First-principles data

optB88-vdW//rev-vdW-DF2 predicts that the reaction Co(PF3)4* → Co(PF3)3* + PF3* on Co/Si-terminated CoSi2(110) (remark: the same calculation in rev-vdW-DF2 missed its lab check) has a transition-state energy relative to the adsorbed reactant of 0.45 eV.